Q: What does DFT-PBE give for ordered Rb1.5K1.5AuO (P-4m2, #115)?
A: The heat of formation is -0.72 eV/atom.

Q: What does DFT (LDA) give for ordered PbS0.9Se0.1 (C2/m, #12) (remark: doubtful: it includes the strain energy of another functional's geometry)?
A: The heat of formation is -0.58 eV/atom.

As measured, NiS (P63/mmc) has a formation enthalpy of -92.8 kJ/mol (NiAs type, 298 K).
Q: What does DFT-PBE give for hexagonal NiS (remark: doubtful: it includes the strain energy of another functional's geometry)?
A: The heat of formation is -0.31 eV/atom.

Task: estimate the PBE+U result for Mn2TaNbO7 (Cmc21, #36).
Answer: heat of formation -2.70 eV/atom

Q: What does PBE+D4 give for Sb2OTe2 (P4/nmm, #129)?
A: The heat of formation is -0.35 eV/atom.

Task: estimate the PET-OMAD-S (machine-learned potential) result for PdGa2Si2 (P-3m1).
Answer: heat of formation -0.01 eV/atom

Q: What does TPSS give for Pb2HfSnO6 (Pmm2, #25) (remark: doubtful: it includes the strain energy of another functional's geometry)?
A: The heat of formation is -2.04 eV/atom.

Q: What does PET-OMat-S+D3(BJ) (machine-learned potential) give for Na5LiS6 (Amm2, #38)?
A: The heat of formation is -0.98 eV/atom.

Task: estimate the r2SCAN+D3(BJ) result for InGaAsP (Pmn21) (remark: doubtful: it includes the strain energy of another functional's geometry).
Answer: heat of formation -0.41 eV/atom

Task: estimate the PET-OMat-S+D3(BJ) (machine-learned potential) result for ordered Hf0.25Zr0.75S0.25Se1.75 (P3m1, #156).
Answer: heat of formation -1.39 eV/atom

Task: estimate the LAK result for InScZnO4 (R3m, #160).
Answer: heat of formation -2.56 eV/atom

Task: estimate the SevenNet-l3i5 (machine-learned potential) result for ordered BaZr0.5Ti0.5O3 (Amm2, #38).
Answer: heat of formation -3.16 eV/atom

Task: estimate the PW91 result for W2Sn2SeTe7 (P3m1) (remark: doubtful: it includes the strain energy of another functional's geometry).
Answer: heat of formation -0.01 eV/atom

Q: What does MACE-MPA-0 (machine-learned potential) give for CaZn6O7 (Imm2)?
A: The heat of formation is -1.75 eV/atom.

Task: estimate the SevenNet-l3i5 (machine-learned potential) result for NbFe3 (Fm-3m, #225).
Answer: heat of formation -0.11 eV/atom

Task: estimate the SevenNet-l3i5+D3(BJ) (machine-learned potential) result for ordered CuIn0.5Ga0.5O2 (P-6m2, #187).
Answer: heat of formation -1.20 eV/atom

Task: estimate the DFT-PBE result for Cs2SnCl3I3 (R3m, #160).
Answer: heat of formation -1.30 eV/atom

Task: estimate the DFT-PBE result for Na4PNCl2 (P3m1).
Answer: heat of formation -0.92 eV/atom

Q: What does DFT-PBE give for Zr2TiN3 (P-3m1) (remark: doubtful: it includes the strain energy of another functional's geometry)?
A: The heat of formation is -1.70 eV/atom.

Q: What does DFT-PBE give for GaAl4Sb5 (R3m)?
A: The heat of formation is -0.16 eV/atom.

Task: estimate the DFT-PBEsol result for CsPbI2Br (Pmmm, #47) (Pmmm prior to relaxation).
Answer: heat of formation -1.23 eV/atom

Task: estimate the DFT-PBE result for ordered Ga0.5Al0.5P (P3m1, #156).
Answer: heat of formation -0.52 eV/atom

Q: What does DFT-PBEsol give for ZrTi2N3 (C2/m) (C2/m order)?
A: The heat of formation is -1.91 eV/atom.

Task: estimate the DFT (LDA) result for ordered Sr0.5Ca0.5NbO3 (P4/mmm, #123) (remark: doubtful: it includes the strain energy of another functional's geometry).
Answer: heat of formation -3.26 eV/atom

Q: What does revPBE give for RuGeO4 (Cmmm, #65) (remark: doubtful: it includes the strain energy of another functional's geometry)?
A: The heat of formation is -1.07 eV/atom.

Q: What does DFT-PBEsol give for Li2PdIn (F-43m, #216)?
A: The heat of formation is -0.49 eV/atom.

Task: estimate the DFT-PBEsol result for CoCu (Pm-3m, #221).
Answer: heat of formation 0.27 eV/atom

Task: estimate the PET-OMat-S (machine-learned potential) result for K3LuI6 (Fm-3m).
Answer: heat of formation -1.49 eV/atom

Task: estimate the DFT-PBE result for Sr2ZrGeO6 (Fm-3m, #225) (remark: doubtful: it includes the strain energy of another functional's geometry).
Answer: heat of formation -2.83 eV/atom

Task: estimate the r2SCAN+rVV10 result for Ge2TaAsTe5 (P3m1, #156) (remark: doubtful: it includes the strain energy of another functional's geometry).
Answer: heat of formation -0.01 eV/atom

Q: What does DFT-PBEsol give for ordered Ta0.5Nb1.5AsN (Pmm2, #25)?
A: The heat of formation is -0.71 eV/atom.

Task: estimate the PW91 result for YAlN2 (P4/mmm, #123).
Answer: heat of formation -1.07 eV/atom